Simulation summary

[DFT (r2SCAN)] Hf2Pd8P (Immm): Hf 5d contribution to N(E_F) in states per eV per Hf atom = 0.30, Pd 4d contribution to N(E_F) in states per eV per Pd atom = 0.11, P 3p contribution to N(E_F) in states per eV per P atom = 0.19
[r2SCAN+rVV10] Y6MgTe8 (Fm-3m): Y 4d contribution to N(E_F) in states per eV per Y atom = 0.57, Te 5s contribution to N(E_F) in states per eV per Te atom = 0.004, Te 5p contribution to N(E_F) in states per eV per Te atom = 0.052